{"compound": "gas-phase reaction [PbH2]2 → 2 PbH2", "method": "a collision-limit estimate on r²SCAN-D4//PBE0-D3(BJ)", "remark": "not checked against measurements", "log10 of an upper bound on the high-pressure rate constant in s⁻¹ at 200 °C": 0.4, "log10 of an upper bound on the high-pressure rate constant in s⁻¹ at 300 °C": 3.2, "log10 of an upper bound on the high-pressure rate constant in s⁻¹ at 400 °C": 5.2}
{"compound": "gas-phase reaction Bi(NMe2) → Bi + NMe2", "method": "a collision-limit estimate on PBE0-D3(BJ)", "remark": "not checked against measurements; a ground state's spin is unsure", "log10 of an upper bound on the high-pressure rate constant in s⁻¹ at 200 °C": 0.4, "log10 of an upper bound on the high-pressure rate constant in s⁻¹ at 300 °C": 3.1, "log10 of an upper bound on the high-pressure rate constant in s⁻¹ at 400 °C": 4.9}
{"compound": "gas-phase reaction SeH(SMe) → SeH + SMe", "method": "a collision-limit estimate on CCSD(T)//PBE0-D3(BJ)", "remark": "not checked against measurements", "log10 of an upper bound on the high-pressure rate constant in s⁻¹ at 200 °C": -8.1, "log10 of an upper bound on the high-pressure rate constant in s⁻¹ at 300 °C": -3.7, "log10 of an upper bound on the high-pressure rate constant in s⁻¹ at 400 °C": -0.7}
{"compound": "gas-phase reaction MoO2Cl2(thf) → MoO2Cl2 + THF", "system": "thf: tetrahydrofuran", "method": "a collision-limit estimate on PBE0-D3(BJ)", "remark": "not checked against measurements; at the collision or kT/h limit", "log10 of an upper bound on the high-pressure rate constant in s⁻¹ at 200 °C": 13.0, "log10 of an upper bound on the high-pressure rate constant in s⁻¹ at 300 °C": 13.1}
{"compound": "gas-phase reaction Ir(MeCp)(C2H4)2 → Ir(C2H4)2 + MeCp", "method": "a collision-limit estimate on PBE0-D3(BJ)", "remark": "not checked against measurements", "log10 of an upper bound on the high-pressure rate constant in s⁻¹ at 200 °C": -17.7, "log10 of an upper bound on the high-pressure rate constant in s⁻¹ at 300 °C": -11.0, "log10 of an upper bound on the high-pressure rate constant in s⁻¹ at 400 °C": -6.3}
{"compound": "gas-phase reaction MoCl2(NH2)3 → MoCl2(NH2)2 + NH2", "method": "a collision-limit estimate on ωB97M(2)//PBE0-D3(BJ)", "remark": "not checked against measurements", "log10 of an upper bound on the high-pressure rate constant in s⁻¹ at 200 °C": -11.0, "log10 of an upper bound on the high-pressure rate constant in s⁻¹ at 300 °C": -5.7, "log10 of an upper bound on the high-pressure rate constant in s⁻¹ at 400 °C": -2.0}
{"compound": "gas-phase reaction Al(SiH3)Cl2 → Al(SiH3)Cl + Cl", "method": "a collision-limit estimate on PBE0-D3(BJ)", "remark": "not checked against measurements", "log10 of an upper bound on the high-pressure rate constant in s⁻¹ at 200 °C": -34.6, "log10 of an upper bound on the high-pressure rate constant in s⁻¹ at 300 °C": -25.5, "log10 of an upper bound on the high-pressure rate constant in s⁻¹ at 400 °C": -19.1}
{"compound": "gas-phase reaction Cu(hfac)2(NHMe2) → Cu(hfac)2 + HNMe2", "system": "hfac: hexafluoroacetylacetonato", "method": "a collision-limit estimate on ωB97M(2)//PBE0-D3(BJ)", "remark": "not checked against measurements", "log10 of an upper bound on the high-pressure rate constant in s⁻¹ at 200 °C": 8.6, "log10 of an upper bound on the high-pressure rate constant in s⁻¹ at 300 °C": 10.3, "log10 of an upper bound on the high-pressure rate constant in s⁻¹ at 400 °C": 11.4}
{"compound": "gas-phase reaction SnMe → Sn + Me", "method": "a collision-limit estimate on PBE0-D3(BJ)", "remark": "not checked against measurements; spin-orbit coupling is treated only roughly", "log10 of an upper bound on the high-pressure rate constant in s⁻¹ at 200 °C": -7.6, "log10 of an upper bound on the high-pressure rate constant in s⁻¹ at 300 °C": -3.6, "log10 of an upper bound on the high-pressure rate constant in s⁻¹ at 400 °C": -0.8}
{"compound": "gas-phase reaction WO2Et2 → WO2Et + Et", "method": "a collision-limit estimate on ωB97M-V//PBE0-D3(BJ)", "remark": "not checked against measurements", "log10 of an upper bound on the high-pressure rate constant in s⁻¹ at 200 °C": -14.5, "log10 of an upper bound on the high-pressure rate constant in s⁻¹ at 300 °C": -8.6, "log10 of an upper bound on the high-pressure rate constant in s⁻¹ at 400 °C": -4.4}
{"compound": "gas-phase reaction Fe(acac)3 → Fe(acac)2 + acac", "system": "acac: acetylacetonato", "method": "a collision-limit estimate on PBE0-D3(BJ)", "remark": "not checked against measurements; a ground state's spin is unsure", "log10 of an upper bound on the high-pressure rate constant in s⁻¹ at 200 °C": -1.9, "log10 of an upper bound on the high-pressure rate constant in s⁻¹ at 300 °C": 2.0, "log10 of an upper bound on the high-pressure rate constant in s⁻¹ at 400 °C": 4.7}
{"compound": "gas-phase reaction AlCl2(NH2) → AlCl2 + NH2", "method": "a collision-limit estimate on ωB97M-V//PBE0-D3(BJ)", "remark": "not checked against measurements", "log10 of an upper bound on the high-pressure rate constant in s⁻¹ at 200 °C": -31.7, "log10 of an upper bound on the high-pressure rate constant in s⁻¹ at 300 °C": -23.0, "log10 of an upper bound on the high-pressure rate constant in s⁻¹ at 400 °C": -17.0}
{"compound": "gas-phase reaction ScCp2(SiH3) → ScCp2 + SiH3", "method": "a collision-limit estimate on ωB97M(2)//PBE0-D3(BJ)", "remark": "not checked against measurements", "log10 of an upper bound on the high-pressure rate constant in s⁻¹ at 200 °C": -9.9, "log10 of an upper bound on the high-pressure rate constant in s⁻¹ at 300 °C": -5.1, "log10 of an upper bound on the high-pressure rate constant in s⁻¹ at 400 °C": -1.7}
{"compound": "gas-phase reaction SnH2I2 → SnHI2 + H", "method": "a collision-limit estimate on r²SCAN-D4//PBE0-D3(BJ)", "remark": "not checked against measurements", "log10 of an upper bound on the high-pressure rate constant in s⁻¹ at 200 °C": -12.8, "log10 of an upper bound on the high-pressure rate constant in s⁻¹ at 300 °C": -7.6, "log10 of an upper bound on the high-pressure rate constant in s⁻¹ at 400 °C": -3.9}
{"compound": "gas-phase reaction Ti(CF3)(OMe)3 → Ti(OMe)3 + CF3", "method": "a collision-limit estimate on CCSD(T)//PBE0-D3(BJ)", "remark": "not checked against measurements", "log10 of an upper bound on the high-pressure rate constant in s⁻¹ at 200 °C": -7.9, "log10 of an upper bound on the high-pressure rate constant in s⁻¹ at 300 °C": -2.8, "log10 of an upper bound on the high-pressure rate constant in s⁻¹ at 400 °C": 0.7}
{"compound": "gas-phase reaction PtCl2(cod) → PtCl2 + cod", "system": "cod: 1,5-cyclooctadiene", "method": "a collision-limit estimate on PBE0-D3(BJ)", "remark": "not checked against measurements; spin-orbit coupling is treated only roughly", "log10 of an upper bound on the high-pressure rate constant in s⁻¹ at 200 °C": -14.8, "log10 of an upper bound on the high-pressure rate constant in s⁻¹ at 300 °C": -8.9, "log10 of an upper bound on the high-pressure rate constant in s⁻¹ at 400 °C": -4.7}